Calculated properties

Cs2IBr (Pmma), Ba on Cs's site
functional: DFT-HSE06
defect acceptor ionization energy E_A − E_V calculated with HSE06: 4.90 eV